Computed values

compound, symmetry, case, method, remark, ²⁹Si A-tensor principal component of least magnitude [MHz], ²⁹Si hyperfine parameter A_2 (principal values ordered by magnitude) [MHz], ²⁹Si HF tensor principal value A_ii (largest in magnitude) [MHz]
diamond cubic Si, Fd-3m, "interstitial Mn, charge 0, spin 3/2, about C3v symmetry, nucleus: Si with 4 Si at 2.35 to 2.36 Å, 4.5 Å from the atom with the most spin, mean of 6 alike", HSE, the isotropic part lacks core polarization, 5.62, 6.31, 6.45